At the HISS level, Re on the Al site (Re_Al) in AlN (net spin 0 μB at charge 0 and 1 μB at charge -1, in a metastable form at charge -1) (remark: such values missed their lab check) shows a Franck–Condon relaxation energy in charge state 0 after a vertical transition from charge state -1 of 0.83 eV, a Huang–Rhys factor in charge state 0, starting from the geometry of charge state -1 of 14, a ħΩ (charge 0, 0/-1 configuration coordinate) of 51 meV, a Franck–Condon relaxation energy in charge state -1 after a vertical transition from charge state 0 of 0.76 eV, a Huang–Rhys factor in charge state -1, starting from the geometry of charge state 0 of 14 and a ħΩ (charge -1, 0/-1 configuration coordinate) of 46 meV.
According to HISS, Si on Ga's site next to a vacancy of In in InGaZnO4 in P2/m (with its cations ordered, on the In site with 6 O neighbours at a mean 2.19 Å, net spin 1 μB at charge -1 and 0 μB at charge -2) (remark: such values missed their lab check) has a Franck–Condon relaxation energy in charge state -1 after a vertical transition from charge state -2 of 1.29 eV, a Huang–Rhys factor in charge state -1, starting from the geometry of charge state -2 of 41, a ħΩ (charge -1, -1/-2 configuration coordinate) of 27 meV, a Franck–Condon relaxation energy in charge state -2 after a vertical transition from charge state -1 of 1.40 eV, a Huang–Rhys factor in charge state -2, starting from the geometry of charge state -1 of 39 and a ħΩ (charge -2, -1/-2 configuration coordinate) of 32 meV.
According to r2SCAN, vanadium on the La site in hexagonal La2O3 (net spin 2 μB at charge 0 and 3 μB at charge -1) (remark: such values missed their lab check) has a Franck–Condon relaxation energy in charge state 0 after a vertical transition from charge state -1 of 2.07 eV.
According to HSE06, Cd on the Ga site (Cd_Ga) in beta-Ga2O3 in C2/m, No. 12 (on the Ga site with 6 O neighbours at a mean 2.00 Å, net spin 1 μB at charge 0 and 0 μB at charge -1) (remark: such values missed their lab check) has a Franck–Condon relaxation energy in charge state 0 after a vertical transition from charge state -1 of 0.67 eV, a Huang–Rhys factor in charge state 0, starting from the geometry of charge state -1 of 15, a ħΩ (charge 0, 0/-1 configuration coordinate) of 34 meV, a Franck–Condon relaxation energy in charge state -1 after a vertical transition from charge state 0 of 0.79 eV, a Huang–Rhys factor in charge state -1, starting from the geometry of charge state 0 of 16 and a ħΩ (charge -1, 0/-1 configuration coordinate) of 39 meV.
According to r2SCAN, Rh on the Ti site (Rh_Ti) in rutile (TiO2) (net spin 1 μB at charge 0 and 0 μB at charge -1) (remark: depends on the cell's size; such values missed their lab check) has a Franck–Condon relaxation energy in charge state 0 after a vertical transition from charge state -1 of 0.55 eV, a Huang–Rhys factor in charge state 0, starting from the geometry of charge state -1 of 8.8, a ħΩ (charge 0, 0/-1 configuration coordinate) of 49 meV, a Franck–Condon relaxation energy in charge state -1 after a vertical transition from charge state 0 of 0.56 eV, a Huang–Rhys factor in charge state -1, starting from the geometry of charge state 0 of 8.7 and a ħΩ (charge -1, 0/-1 configuration coordinate) of 50 meV.
At the r2SCAN level, Tc on the Si site (Tc_Si) in α-quartz SiO2 in P3_221, No. 154 (net spin 3 μB at charge -2 and 4 μB at charge -3, in a metastable form at charge -2) (remark: an unsure charge correction; such values missed their lab check) shows a Franck–Condon relaxation energy in charge state -2 after a vertical transition from charge state -3 of 1.34 eV, a Huang–Rhys factor in charge state -2, starting from the geometry of charge state -3 of 44, a ħΩ (charge -2, -2/-3 configuration coordinate) of 24 meV, a Franck–Condon relaxation energy in charge state -3 after a vertical transition from charge state -2 of 1.35 eV, a Huang–Rhys factor in charge state -3, starting from the geometry of charge state -2 of 45 and a ħΩ (charge -3, -2/-3 configuration coordinate) of 24 meV.
According to HSE06, a N–O defect pair (N_Si–O_i) in Si (net spin 0 μB at charge +1 and 1 μB at charge 0) (remark: such values missed their lab check) has a Franck–Condon relaxation energy in charge state +1 after a vertical transition from charge state 0 of 0.29 eV and a Franck–Condon relaxation energy in charge state 0 after a vertical transition from charge state +1 of 0.56 eV.
At the DD-r²SCAN level, a vacancy–H defect pair (V_O–H_i) in monoclinic HfO2 (on the O site with 3 Hf neighbours at a mean 2.08 Å, net spin 0 μB at charge +1 and 1 μB at charge 0) (remark: one charge is never the lowest (negative U); such values missed their lab check) shows a Franck–Condon relaxation energy in charge state +1 after a vertical transition from charge state 0 of 1.03 eV, a Huang–Rhys factor in charge state +1, starting from the geometry of charge state 0 of 26, a ħΩ (charge +1, +1/0 configuration coordinate) of 32 meV and a ħΩ (charge 0, +1/0 configuration coordinate) of 30 meV.
At the HISS level, O on the F site (O_F) in fluorite CaF2 (net spin 1 μB at charge +2 and 0 μB at charge +1) (remark: such values missed their lab check) shows a Franck–Condon relaxation energy in charge state +2 after a vertical transition from charge state +1 of 2.11 eV, a Huang–Rhys factor in charge state +2, starting from the geometry of charge state +1 of 61, a ħΩ (charge +2, +2/+1 configuration coordinate) of 30 meV, a Franck–Condon relaxation energy in charge state +1 after a vertical transition from charge state +2 of 2.40 eV, a Huang–Rhys factor in charge state +1, starting from the geometry of charge state +2 of 69 and a ħΩ (charge +1, +2/+1 configuration coordinate) of 31 meV.
According to HSE06, a B–vacancy defect pair (B_Ge–V_Ge) in zinc-blende SiGe (an ordered alloy, net spin 0 μB at charge -1 and 1 μB at charge -2, in a metastable form at charge -1) (remark: the same atoms are lower as another defect; the spin is unsure; the pair isn't bound at some charges; such values missed their lab check) has a Franck–Condon relaxation energy in charge state -1 after a vertical transition from charge state -2 of 0.19 eV, a Huang–Rhys factor in charge state -1, starting from the geometry of charge state -2 of 8.2, a ħΩ (charge -1, -1/-2 configuration coordinate) of 23 meV, a Franck–Condon relaxation energy in charge state -2 after a vertical transition from charge state -1 of 0.16 eV, a Huang–Rhys factor in charge state -2, starting from the geometry of charge state -1 of 7.0 and a ħΩ (charge -2, -1/-2 configuration coordinate) of 23 meV.
At the HISS level, Os on the Mg site (Os_Mg) in MgO (net spin 3 μB at charge +3 and 2 μB at charge +2) (remark: such values missed their lab check) shows a Franck–Condon relaxation energy in charge state +3 after a vertical transition from charge state +2 of 1.20 eV, a Huang–Rhys factor in charge state +3, starting from the geometry of charge state +2 of 15, a ħΩ (charge +3, +3/+2 configuration coordinate) of 79 meV, a Franck–Condon relaxation energy in charge state +2 after a vertical transition from charge state +3 of 1.21 eV, a Huang–Rhys factor in charge state +2, starting from the geometry of charge state +3 of 15 and a ħΩ (charge +2, +3/+2 configuration coordinate) of 76 meV.
At the HISS level, Mg on the B site (Mg_B) in BN in F-43m, No. 216 (net spin 2 μB at charge +1 and 1 μB at charge 0) (remark: from an extrapolated curve; such values missed their lab check) shows a Franck–Condon relaxation energy in charge state +1 after a vertical transition from charge state 0 of 0.45 eV and a Huang–Rhys factor in charge state +1, starting from the geometry of charge state 0 of 4.4.
At the HSE06 level, a Zn–H defect pair (Zn_Al–H_i) in alpha-Al2O3 (net spin 2 μB at charge +2 and 1 μB at charge +1) (remark: it has rearranged away from the named sites; such values missed their lab check) shows a Franck–Condon relaxation energy in charge state +1 after a vertical transition from charge state +2 of 1.30 eV.
According to r2SCAN, Ti on the Mo site (Ti_Mo) in 2H-MoS2 (net spin 0 μB at charge 0 and 1 μB at charge -1) (remark: such values missed their lab check) has a Franck–Condon relaxation energy in charge state 0 after a vertical transition from charge state -1 of 0.01 eV, a Huang–Rhys factor in charge state 0, starting from the geometry of charge state -1 of 0.20, a ħΩ (charge 0, 0/-1 configuration coordinate) of 27 meV, a Franck–Condon relaxation energy in charge state -1 after a vertical transition from charge state 0 of 0.01 eV, a Huang–Rhys factor in charge state -1, starting from the geometry of charge state 0 of 0.20 and a ħΩ (charge -1, 0/-1 configuration coordinate) of 27 meV.
According to r2SCAN, N on O's site in monoclinic ZrO2 in P21/c (on the O site with 3 Zr neighbours at a mean 2.09 Å, net spin 1 μB at charge +2 and 0 μB at charge +1, in a metastable form at charge +2) (remark: one charge is never the lowest (negative U); such values missed their lab check) has a Franck–Condon relaxation energy in charge state +2 after a vertical transition from charge state +1 of 1.09 eV, a Huang–Rhys factor in charge state +2, starting from the geometry of charge state +1 of 22, a ħΩ (charge +2, +2/+1 configuration coordinate) of 43 meV, a Franck–Condon relaxation energy in charge state +1 after a vertical transition from charge state +2 of 1.20 eV, a Huang–Rhys factor in charge state +1, starting from the geometry of charge state +2 of 24 and a ħΩ (charge +1, +2/+1 configuration coordinate) of 44 meV.
At the DD-r²SCAN level, Fe on the Ge site (Fe_Ge) in rutile GeO2 in P4_2/mnm, No. 136 (net spin 2 μB at charge 0 and 3 μB at charge -1, in a metastable form at charge -1) (remark: a lower electronic state was found; such values missed their lab check) shows a Franck–Condon relaxation energy in charge state 0 after a vertical transition from charge state -1 of 1.10 eV, a Huang–Rhys factor in charge state 0, starting from the geometry of charge state -1 of 16, a ħΩ (charge 0, 0/-1 configuration coordinate) of 65 meV, a Franck–Condon relaxation energy in charge state -1 after a vertical transition from charge state 0 of 1.20 eV, a Huang–Rhys factor in charge state -1, starting from the geometry of charge state 0 of 17 and a ħΩ (charge -1, 0/-1 configuration coordinate) of 67 meV.
At the HISS level, P on the O site (P_O) in ZnO (net spin 0 μB at charge +5 and 1 μB at charge +4, in a metastable form at charge +5) (remark: it has rearranged away from the named sites; the same atoms are lower as another defect; one charge is never the lowest (negative U); an unsure charge correction; such values missed their lab check) shows a Franck–Condon relaxation energy in charge state +5 after a vertical transition from charge state +4 of 1.39 eV, a Huang–Rhys factor in charge state +5, starting from the geometry of charge state +4 of 76, a ħΩ (charge +5, +5/+4 configuration coordinate) of 16 meV, a ħΩ (charge +4, +5/+4 configuration coordinate) of 18 meV and an emission FWHM at 0 K for hole capture in charge state +4 of 0.44 eV.
At the r2SCAN level, F on N's site next to S on N's site in wurtzite GaN in P63mc (net spin 1 μB at charge +2 and 0 μB at charge +1) (remark: one charge is never the lowest (negative U); the pair isn't bound at some charges; such values missed their lab check) shows a Franck–Condon relaxation energy in charge state +2 after a vertical transition from charge state +1 of 0.93 eV, a Huang–Rhys factor in charge state +2, starting from the geometry of charge state +1 of 39, a ħΩ (charge +2, +2/+1 configuration coordinate) of 21 meV, a Franck–Condon relaxation energy in charge state +1 after a vertical transition from charge state +2 of 1.00 eV, a Huang–Rhys factor in charge state +1, starting from the geometry of charge state +2 of 31 and a ħΩ (charge +1, +2/+1 configuration coordinate) of 29 meV.
According to r2SCAN, C on the O site (C_O) in cubic In2O3 (net spin 1 μB at charge +5 and 0 μB at charge +4, in a metastable form at charge +4) (remark: it has rearranged away from the named sites; one charge is never the lowest (negative U); the same atoms are lower as another defect; an unsure charge correction; such values missed their lab check) has a Franck–Condon relaxation energy in charge state +5 after a vertical transition from charge state +4 of 0.61 eV, a Huang–Rhys factor in charge state +5, starting from the geometry of charge state +4 of 44, a ħΩ (charge +5, +5/+4 configuration coordinate) of 9 meV and a ħΩ (charge +4, +5/+4 configuration coordinate) of 12 meV.
At the HSE06 level, F on the As site (F_As) in GaAs (net spin 1 μB at charge +1 and 0 μB at charge 0) (remark: one charge is never the lowest (negative U); it has rearranged away from the named sites; such values missed their lab check) shows a Franck–Condon relaxation energy in charge state 0 after a vertical transition from charge state +1 of 0.85 eV.
At the HSE06 level, Pd on Bi's site in rhombohedral Bi2Te3 in R-3m (remark: a charge may not be stable; unreliable, as a larger cell changes the relaxation energy greatly; this method missed its lab check on levels) shows an E_rel (e⁻ capture at q = 0) of 0.34 eV and a mean phonon energy of the q → q − 1 electron-capture transition with q = 0 of 9 meV.
According to HSE06, a N–vacancy defect pair (N_C–V_C) in 4H-SiC (on the hexagonal site of C and the quasi-cubic site of C, net spin 0 μB at charge +3 and 1 μB at charge +2, in a metastable form at charge +2) (remark: the pair isn't bound at some charges; such values missed their lab check) has a Franck–Condon relaxation energy in charge state +3 after a vertical transition from charge state +2 of 0.63 eV, a Huang–Rhys factor in charge state +3, starting from the geometry of charge state +2 of 15, a ħΩ (charge +3, +3/+2 configuration coordinate) of 39 meV, a Franck–Condon relaxation energy in charge state +2 after a vertical transition from charge state +3 of 0.57 eV, a Huang–Rhys factor in charge state +2, starting from the geometry of charge state +3 of 13 and a ħΩ (charge +2, +3/+2 configuration coordinate) of 39 meV.
At the DD-r²SCAN level, Bi on Si's site in Si2N2O in Cmc21 (net spin 1 μB at charge -2 and 0 μB at charge -3, in a metastable form at charge -2) (remark: it has rearranged away from the named sites; one charge is never the lowest (negative U); the same atoms are lower as another defect; such values missed their lab check) shows a Franck–Condon relaxation energy in charge state -2 after a vertical transition from charge state -3 of 1.29 eV and a Franck–Condon relaxation energy in charge state -3 after a vertical transition from charge state -2 of 1.81 eV.
At the DD-r²SCAN level, Ti on the Y site (Ti_Y) in cubic Y2O3 in Ia-3, No. 206 (on the Y site with 6 O neighbours at a mean 2.28 Å, net spin 0 μB at charge +1 and 1 μB at charge 0) (remark: such values missed their lab check) shows a Franck–Condon relaxation energy in charge state +1 after a vertical transition from charge state 0 of 1.32 eV, a Huang–Rhys factor in charge state +1, starting from the geometry of charge state 0 of 21, a ħΩ (charge +1, +1/0 configuration coordinate) of 60 meV, a Franck–Condon relaxation energy in charge state 0 after a vertical transition from charge state +1 of 1.33 eV, a Huang–Rhys factor in charge state 0, starting from the geometry of charge state +1 of 23 and a ħΩ (charge 0, +1/0 configuration coordinate) of 55 meV.
At the HSE06 level, W on In's site in zinc-blende InP in F-43m (net spin 2 μB at charge +1 and 1 μB at charge 0) (remark: such values missed their lab check) shows a Franck–Condon relaxation energy in charge state +1 after a vertical transition from charge state 0 of 0.09 eV, a Huang–Rhys factor in charge state +1, starting from the geometry of charge state 0 of 4.5, a ħΩ (charge +1, +1/0 configuration coordinate) of 17 meV, a Franck–Condon relaxation energy in charge state 0 after a vertical transition from charge state +1 of 0.09 eV, a Huang–Rhys factor in charge state 0, starting from the geometry of charge state +1 of 4.4 and a ħΩ (charge 0, +1/0 configuration coordinate) of 17 meV.
At the DD-r²SCAN level, N on the O site (N_O) in rhombohedral AlLaO3 in R-3c, No. 167 (net spin 0 μB at charge +3 and 1 μB at charge +2, in a metastable form at charge +2) (remark: it has rearranged away from the named sites; one charge is never the lowest (negative U); such values missed their lab check) shows a Franck–Condon relaxation energy in charge state +3 after a vertical transition from charge state +2 of 1.42 eV, a Huang–Rhys factor in charge state +3, starting from the geometry of charge state +2 of 41, a ħΩ (charge +3, +3/+2 configuration coordinate) of 30 meV, a ħΩ (charge +2, +3/+2 configuration coordinate) of 30 meV and an emission FWHM at 0 K for hole capture in charge state +2 of 0.56 eV.
According to HISS, a Si–vacancy defect pair (Si_Hf–V_O) in ZrHfO4 in Pc, No. 7 (on the O site with 2 Hf + 1 Zr neighbours at a mean 2.11 Å, net spin 1 μB at charge -1 and 0 μB at charge -2) (remark: it has rearranged away from the named sites; such values missed their lab check) has a Franck–Condon relaxation energy in charge state -1 after a vertical transition from charge state -2 of 1.11 eV, a Huang–Rhys factor in charge state -1, starting from the geometry of charge state -2 of 40, a ħΩ (charge -1, -1/-2 configuration coordinate) of 23 meV, a Franck–Condon relaxation energy in charge state -2 after a vertical transition from charge state -1 of 1.02 eV, a Huang–Rhys factor in charge state -2, starting from the geometry of charge state -1 of 27 and a ħΩ (charge -2, -1/-2 configuration coordinate) of 32 meV.
According to DD-r²SCAN, Cu on the Hf site (Cu_Hf) in hafnon (HfSiO4) (net spin 4 μB at charge +1 and 3 μB at charge 0) (remark: the same atoms are lower as another defect; the spin is unsure; such values missed their lab check) has a Franck–Condon relaxation energy in charge state +1 after a vertical transition from charge state 0 of 1.33 eV, a Huang–Rhys factor in charge state +1, starting from the geometry of charge state 0 of 38, a ħΩ (charge +1, +1/0 configuration coordinate) of 30 meV, a Franck–Condon relaxation energy in charge state 0 after a vertical transition from charge state +1 of 1.41 eV, a Huang–Rhys factor in charge state 0, starting from the geometry of charge state +1 of 39 and a ħΩ (charge 0, +1/0 configuration coordinate) of 31 meV.
At the HISS level, Si on Sn's site in rutile SnO2 in P42/mnm (net spin 1 μB at charge +1 and 0 μB at charge 0) (remark: such values missed their lab check) shows a Franck–Condon relaxation energy in charge state +1 after a vertical transition from charge state 0 of 1.46 eV, a Huang–Rhys factor in charge state +1, starting from the geometry of charge state 0 of 46, a ħΩ (charge +1, +1/0 configuration coordinate) of 28 meV, a Franck–Condon relaxation energy in charge state 0 after a vertical transition from charge state +1 of 1.51 eV, a Huang–Rhys factor in charge state 0, starting from the geometry of charge state +1 of 45 and a ħΩ (charge 0, +1/0 configuration coordinate) of 30 meV.
According to DD-RSH-CAM, Ir on the Ga site (Ir_Ga) in AlGa7As8 in F-43m, No. 216 (an ordered alloy, on the 4a site with 4 As neighbours at a mean 2.46 Å) (remark: unreliable, as a larger cell changes the relaxation energy greatly) has a dFC (hole capture, initial charge state -1) of 0.13 eV and a mean phonon energy Eph for capture of a hole by the -1 charge state of 24 meV.